DFT-r2SCAN predicts that cubic Ge (No. 227) (under a constant hydrostatic tension of 2 GPa, in shear on (111) along [11-2], other stresses relaxed, stress and strain counted from the hydrostatic state) has a distance between the Ge-Ge neighbours that the load stretches most (at 0% shear strain) of 2.485 Å, a distance between the Ge-Ge neighbours that the load stretches most (at 1.4% shear strain) of 2.489 Å, a distance between the Ge-Ge neighbours that the load stretches most (at 3.5% shear strain) of 2.496 Å, a distance between the Ge-Ge neighbours that the load stretches most (at 7% shear strain) of 2.507 Å, a distance between the Ge-Ge neighbours that the load stretches most (at 10.5% shear strain) of 2.517 Å and a distance between the Ge-Ge neighbours that the load stretches most (at 14% shear strain) of 2.526 Å.